At the r²SCAN ΔSCF level, an O atom (neighbours Ga at 1.84 Å (which has 4 O), Ga at 1.88 Å (4 O), Ga at 1.98 Å (5 O), In at 2.53 Å (6 O); 2.4 Å from the defect) at an O vacancy (charge +2; the missing O was bonded to 1 In, 2 Ga and 1 Zn; nearest metals In at 2.1 Å, Zn at 2.3 Å, Ga at 2.4 Å, Ga at 2.4 Å and In at 2.8 Å) in amorphous In-Ga-Zn oxide (In:Ga:Zn = 1:3:2) (remark: not checked against measurements; a learned potential made the glass; without the cell's charged background, about 0.2 eV higher per unit of positive charge) shows an O 1s core-level binding energy shift relative to the O average in the defect-free film of 0.78 eV.